compound  space group  system  theory  E_strain [meV/atom]  mean in-plane stress σ∥ (positive = tensile) [GPa]
orthorhombic Mg2HgZnTe4  Pmm2  -0.8% equibiaxial strain in (100)  LDA  1.058  -0.641